{"formula": "intermetallic Mo2CuAl5", "sg": "P4/mmm", "case": "neutral Cu vacancy (V_Cu), 32-atom host supercell", "xc": "DFT-PBE", "density of states within about 0.4 eV of the Fermi level [states/eV per atom]": 0.221}
{"formula": "calcite-type AlBO3", "sg": "R-3c", "case": "Sn substituting for Al, 1 in 8", "xc": "DFT-r2SCAN", "remark": "doubtful", "largest spin moment on one atom [μB]": 0.216}
{"formula": "MgO", "sg": "Fm-3m", "case": "(001) surface, 8.4 Å film", "xc": "SCAN", "ionization energy [eV]": 5.50, "experiment": "MgO (Fm-3m): ionisation energy 9.1 eV (UPS)"}
{"formula": "PbSnSTe", "sg": "R3m", "case": "(11-20)-oriented surface, 4.4 Å thick film", "xc": "HSE06@PBE", "ionization energy [eV]": 5.07}
{"formula": "intermetallic WPt3", "sg": "I4/mmm", "case": "(1 0 0)-oriented surface, 3.9 Å thick film", "xc": "DFT-PBE", "density of states within about 0.2 eV of the Fermi level [states/eV per atom]": 0.901}
{"formula": "tin(II) oxide", "case": "sheet", "xc": "DFT-PBE", "lattice constant a [Å]": 3.834, "height between the outermost atoms [Å]": 2.354}
{"formula": "Sn2Si3GeN8", "sg": "Pm", "case": "neutral native Sn interstitial (Sn_i), 28-atom host supercell", "xc": "HSE06@PBE", "calculated widest gap near the Fermi level [eV]": 1.774, "calculated gap between filled and empty levels [eV]": 1.774}
{"formula": "antiferrodistortive strontium titanium trioxide", "case": "Br on the O site (Br_O) (4-fold site), doped with 16.7% bromine", "xc": "DFT-PBEsol", "net spin moment of the cell [μB]": 1, "largest spin moment on one atom [μB]": 0.281}
{"formula": "GeSi2", "sg": "P3m1", "case": "(11-20)-oriented surface, 5.9 Å slab, dangling bonds saturated with H", "xc": "DFT-PBE", "electron affinity [eV]": 3.28}
{"formula": "IF3", "sg": "Cmc21", "xc": "rev-vdW-DF2", "lattice constant a [Å]": 5.231, "lattice constant b [Å]": 7.744, "lattice constant c [Å]": 6.830, "density [g/cm³]": 4.415, "mean distance to the nearest neighbour [Å]": 2.013, "mean distance from I to its 2 nearest neighbours [Å]": 1.944}
{"formula": "Sn2SSe", "sg": "Pmc2_1", "case": "sheet, 1L", "xc": "HSE06@PBE", "calculated smallest direct gap [eV]": 1.816}
{"formula": "indium gallium aluminum oxide InGaAl2O6", "sg": "R3", "xc": "SevenNet-l3i5 (machine-learned potential)", "formation energy [eV/atom]": -2.31}
{"formula": "A15 Nb3Pb", "sg": "Pm-3n", "case": "In substituting for Pb, 12.5% In", "xc": "DFT-PBE", "remark": "doubtful", "density of states within about 0.4 eV of the Fermi level [states/eV per atom]": 1.103}
{"formula": "magnesium manganese aluminum arsenide MgMn6Al3As3", "sg": "P-6m2", "xc": "PET-OMat-S (machine-learned potential)", "formation energy [eV/atom]": -0.20}
{"formula": "Si2AsP", "case": "sheet", "xc": "PBE+D3(BJ)", "remark": "doubtful", "electron affinity [eV]": 3.85}
{"formula": "intermetallic BaAl4", "sg": "I4/mmm", "xc": "DFT-PBEsol", "density of states within about 0.2 eV of the Fermi level [states/eV per atom]": 0.272}
{"formula": "HfSTe", "case": "V substituting for Hf in a sheet, under +2% of biaxial strain in its plane, 8.33% V", "xc": "DFT-PBE", "remark": "doubtful: the moment doesn't fit the electron count, so bands are partly filled on this k-mesh", "net spin moment of the cell [μB]": 2, "largest spin moment on one atom [μB]": 1.855}
{"formula": "YCuAsP", "sg": "P4/nmm", "case": "(1 0 0)-oriented surface, 7.6 Å thick film", "xc": "DFT-r2SCAN", "work function [eV]": 4.02}
{"formula": "CuCrSe2", "sg": "R3m", "case": "(11-20) surface, 5.5 Å film", "xc": "DFT (LDA)", "density of states within about 0.2 eV of the Fermi level [states/eV per atom]": 0.509, "spin polarisation near the Fermi level [%]": 89.10, "largest spin moment on one atom [μB]": 2.970}
{"formula": "Ga2AlPAs2", "sg": "I-4m2", "case": "neutral Al vacancy (V_Al), +2% biaxial epitaxial strain on (001) (ordered-phase indexing), 30-atom simulation cell, elemental phases as reference", "xc": "RPBE", "remark": "doubtful: it includes the strain energy of another functional's geometry", "formation energy [eV]": 3.77}
{"formula": "InTe", "sg": "P63/mmc", "case": "Zn substituting for In, 1 in 16", "xc": "DFT (LDA)", "remark": "doubtful", "net spin moment of the cell [μB]": 0.267, "largest spin moment on one atom [μB]": 0.020}
{"formula": "rock-salt hafnium(IV) carbide", "case": "(0 0 1)-oriented surface, 18.6 Å thick film", "xc": "DFT-PBEsol", "density of states within about 0.2 eV of the Fermi level [states/eV per atom]": 0.129}
{"formula": "Pt4GeSi3", "sg": "Pm", "xc": "DFT-PBEsol", "remark": "doubtful: it includes the strain energy of another functional's geometry", "formation energy [eV/atom]": -0.66}
{"formula": "VCr3B3C", "sg": "Amm2", "xc": "DFT (LDA)", "density of states within about 0.2 eV of the Fermi level [states/eV per atom]": 0.656}